vanadium molybdenum carbide (VMo₂C₂) [R3̄m] / r2SCAN, intrinsic part, bands filled at 300 K / spin Hall conductivity in r2SCAN with the spin along its own flow 59 ħ/e S/cm / spin Hall conductivity in r2SCAN -294 ħ/e S/cm
zinc tantalum oxide (ZnTa₂O₆) [P4₂2₁2] / r2SCANh / electronic permittivity 4.75 / lowest optical vibration at Γ 38 cm⁻¹ / highest vibration at Γ, with the longitudinal shift 946 cm⁻¹
ThTiO4 [I41/a] / hybrid DFT (HSE06) / theoretical band gap 5.45 eV
lutetium beryllium oxide (Lu₄Be₃O₉) [P2₁/c] / r2SCAN0 / volume 11.9 Å³/atom
SbSc₂SnTe₂ [P4̄m2] / r2SCAN+rVV10 / volume 25.0 Å³/atom
TiFeRhAl intermetallic [F4̄3m] / hybrid DFT (HSE06) / theoretical band gap 1.29 eV
Ga₃HO₅Sc [C2/m] / DFT (r2SCAN) / Debye mean of the sound speeds 2.87 km/s / highest sound speed in any direction 7.69 km/s / lowest sound speed in any direction 1.30 km/s / acoustic impedance of a polycrystal 21.3 MRayl / least lattice thermal conductivity at 300 K by Cahill's model 0.94 W/(m K)
BNSb₃ [P3̄] / r2SCAN, for the best-conducting or the mean polarisation / energy of the lowest plasmon for the best-conducting or the mean polarisation 12.00 eV
calcium vanadium oxide (CaV₂O₆) [C2/m], (201̄) facet / DFT (r2SCAN) / surface energy 0.62 J/m2
Sr2LaMgIr [P4/mmm] / DFT (r2SCAN) / mean ε2 of the transitions between bands from 800 to 2500 nm 27.7 / mean absorption of a small sphere in water from 700 to 1350 nm 7.0 μm² per μm³ / mean absorption of a small sphere in water from 400 to 700 nm 25.4 μm² per μm³
Ga2Te5 [I4/m] / an independent-particle absorption spectrum (r2SCAN+rVV10, shifted to HSE06's gap) (remark: by direct transitions alone, 0.10 eV above the indirect gap) / photon energy at which absorption reaches 1 per μm 1.61 eV
HgZnTe2 [I-42d], temperature: 600, bands: hse06, carriers: holes, doping: 19 / strained cells' stresses (r2SCAN) / longitudinal modulus, as AMSET was given it 70 GPa
Li₂HfPt₂Au intermetallic [P4/mmm] / DFT (r2SCAN) / theoretical band gap 0.00 eV
BaSr2Hf6N9 [P-31m], wavelength: 633, thickness: 10 / DFT (PBEsol) / least plasma energy over polarisations 4.50 eV / ratio of the second-greatest to the greatest of the three principal plasma energies 1 / width of the clear window above the lowest plasmon 0.00 eV / reflectance at 633 nm 7 % / plasmonic quality −ε1/ε2 at 633 nm 0.00 / lightness L* 45
B₂MgO₆Ti [R3̄] / r2SCAN with the gap of HSE06, with independent particles / highest principal long-wave refractive index 1.96 / energy of the single oscillator that stands for its dispersion 8.7 eV
ordered Cd₀.₅Zn₀.₅As [Pca2₁], temperature: 600, bands: hse06, doping: 19 / Boltzmann transport at a constant relaxation time (r2SCAN's bands fitted to HSE06's, with spin-orbit coupling) / Seebeck coefficient with 10¹⁹ holes per cm³ at 600 K from the bands alone 302 μV/K / conductivity mass with 10¹⁹ holes per cm³ at 600 K 0.46 mₑ / complexity factor with 10¹⁹ holes per cm³ at 600 K 1.2 / peak power factor with holes at 600 K for 10 fs 10.0 μW/(cm K²) / peak power factor with holes at 600 K for 10 fs along the best axis 14.0 μW/(cm K²) / ratio of the best axis's peak power factor with holes at 600 K to the worst axis's at that doping 2.6